DFT results

Mg6GaSn (space group P4/mmm, #123) was studied in HSE06, where its density of states within about 0.4 eV of the Fermi level equals 0.302 states/eV per atom.
Within r2SCAN, a (100)-oriented RbCuO2 surface (space group C2/c, #15) (12.7 Å film) is found to have a surface energy of 0.50 J/m2.
Within AM05, Ca5Pt2 (space group C2/c, #15) (remark: doubtful: it includes the strain energy of another functional's geometry) is found to have a formation energy of -0.61 eV/atom.
a (010)-oriented LuWO4 surface (space group P2/c, #13) (16.4 Å film) was studied in HSE03, where its density of states within about 0.2 eV of the Fermi level equals 0.215 states/eV per atom.
The neutral point defect Sc_{Te} in Sc2SbTe (space group R3m, #160) (28-atom cell) was studied in LDA, where its density of states within about 0.4 eV of the Fermi level equals 0.797 states/eV per atom.
A vanadium atom occupying a Mn lattice site in MnCoGe (space group P63/mmc, #194) (25% V) was studied in PBEsol (remark: doubtful), where its density of states within about 0.4 eV of the Fermi level equals 0.867 states/eV per atom, its spin polarisation near the Fermi level equals -14.51 %, its net spin moment of the cell equals 7.948 μB and its largest spin moment on one atom equals 2.656 μB.
Within rev-vdW-DF2, Zr2TiPtS8 (space group P2/m) is found to have a formation energy of -1.28 eV/atom.
The point defect P_{Sb} in Fr3K2AgSb2 (space group R-3m, #166) (1 in 8) was studied in BEEF-vdW (remark: doubtful: it includes the strain energy of another functional's geometry), where its substitution energy equals 0.77 eV.